Simulation summary

TaAu (Cmme, no. 67) was studied in HSE06 (remark: without LO-TO splitting), where its highest zone-center phonon equals 187 cm-1.
Within PBEsol, LaCuSb (P-6m2, no. 187) is found to have a bulk modulus of 82 GPa.
kesterite-type copper zinc germanium sulfide was studied in vdW-DF-cx (remark: doubtful: it includes the strain energy of another functional's geometry), where its formation energy equals -0.5 eV/atom.
Within HSE06, Ca₃BAsO₃ (P6₃/mmc, no. 194) is found to have a calculated smallest direct gap of 3.062 eV.
TiMoGe₂Si₂ (C2, no. 5) was studied in MACE-MPA-0 (machine-learned potential), where its shear modulus (Hill average) equals 107.2 GPa, its Young's modulus (Hill average) equals 262.4 GPa, its Poisson's ratio (Hill average) equals 0.223, its longitudinal speed of sound in a polycrystal equals 6.807 km/s, its transverse speed of sound in a polycrystal equals 4.064 km/s and its elastic Debye temperature equals 546.5 K.
Within r2SCAN, ordered KBa₀.₅Sr₀.₅I₃ (R3, no. 146) is found to have a static dielectric constant of 6.
Within r2SCAN, In₃AlN₃As (Pmm2, no. 25) is found to have a density of 5.993 g/cm³, a mean distance to the nearest neighbour of 2.148 Å, a lattice constant a of 3.515 Å, a lattice constant b of 3.704 Å, a lattice constant c of 10.39 Å and a mean distance from the N site to its 4 nearest neighbours of 2.152 Å.
MgLu2O4 (Fd-3m) was studied in PET-OMat-S+D3(BJ) (machine-learned potential) (remark: without LO-TO splitting), where its highest zone-center phonon equals 580 cm-1.
Co3NiMn4 (Im-3m) was studied in PBEsol, where its volume equals 11 Å³/atom.
MgCu₂SnSe₃Te (Cm, no. 8) was studied in LDA+U, where its volume equals 24 Å³/atom.
Within PBEsol, ScZrAu₆ (P4/mmm, no. 123) is found to have a density of states within about 0.2 eV of the Fermi level of 0.870 states/eV per atom.
Within SG4, Hf₃As₄ (I-43d, no. 220) is found to have a density of states within about 0.4 eV of the Fermi level of 0.210 states/eV per atom.